DFT results

[r2SCAN] MnFe2Co3 (P-3m1): shear modulus μ = 127 GPa, Young's modulus = 316 GPa
[r2SCAN] ScAsS (Pnma, No. 62): shear modulus μ = 62 GPa, Young's modulus = 152 GPa
[r2SCAN] Al4FeSm (Pmma, No. 51): shear modulus μ = 67 GPa, Young's modulus = 161 GPa
[r2SCAN] Hf2Nb2C3 (R-3m): shear modulus μ = 152 GPa, Young's modulus = 376 GPa
[r2SCAN] HgAl2S4 (I-4): shear modulus μ = 23 GPa, Young's modulus = 59 GPa
[r2SCAN] corundum-type Ta2Mg4O9 (P-3c1, No. 165): shear modulus μ = 86 GPa, Young's modulus = 219 GPa
[r2SCAN] SnBeAg2Se4 (I-4, No. 82): shear modulus μ = 17 GPa, Young's modulus = 48 GPa
[r2SCAN] GaTiTaO6 (Pna21): shear modulus μ = 97 GPa, Young's modulus = 254 GPa
[r2SCAN+rVV10] Sb3AsS6 (Pmn21, No. 31): shear modulus μ = 16 GPa, Young's modulus = 41 GPa
[r2SCAN+rVV10] In4Sb3As (P-43m, No. 215): shear modulus μ = 23 GPa, Young's modulus = 60 GPa
[r2SCAN] HfFe6Ge6-type Mn6GdGe6: shear modulus μ = 95 GPa, Young's modulus = 232 GPa
[r2SCAN] VBa3O6 (Cmc21, No. 36): shear modulus μ = 19 GPa, Young's modulus = 50 GPa